DFT results

a-Ga-Zn-O (cation ratio Ga:Zn = 1:1), Zn atom (bonded to 4 O; 3.72 Å from the defect) at an O vacancy holding one H (charge +1; as H on metal; the missing O was bonded to 2 Ga and 1 Zn; nearest metals Ga at 1.5 Å, Ga at 2.1 Å, Zn at 2.3 Å, Ga at 3.3 Å and Ga at 3.4 Å) | HSE06 on r²SCAN geometries (remark: such values missed their lab check; a learned potential made the glass) | ⁶⁷Zn quadrupolar coupling constant C_Q: 16.6 MHz